SnHgSeTe (Pmm2)
functional: PET-MAD-S 1.6 (machine-learned potential)
bulk modulus: 26 GPa

RbHgSe (Cmcm)
functional: r2SCAN
density of states within about 0.2 eV of the Fermi level: 1.136 states/eV per atom

Al6PAs5 (Pm), -4.5% isotropic strain within the (001) plane
functional: r2SCAN
mean electron effective mass: 0.30 electron masses

Pt3Zn3Ge2 (R3m), on the lattice of Pt3Zn3Sn2
functional: PBEsol
density of states within about 0.2 eV of the Fermi level: 0.451 states/eV per atom

SnAs2S2Te2 (I-4m2)
functional: PBE
volume: 25.8 Å³ per atom

ordered ZnSe0.4Te0.6 (I-4m2)
functional: PET-OMat-S+D3(BJ) (machine-learned potential)
shear modulus (Hill average): 23.36 GPa
Young's modulus (Hill average): 61.09 GPa
elastic constant C11: 92.74 GPa
elastic constant C12: 23.87 GPa
elastic constant C13: 43.18 GPa
elastic constant C33: 70.55 GPa

NbTi2Ni2Si3 (Pm)
functional: LDA
density of states within about 0.2 eV of the Fermi level: 0.862 states/eV per atom

Mg3Sb2 (Pn-3m)
functional: LDA
formation energy: -0.18 eV per atom
observed: Mg3Sb2 (α, P-3m1): formation enthalpy = -71.74 kcal/mol (298 K)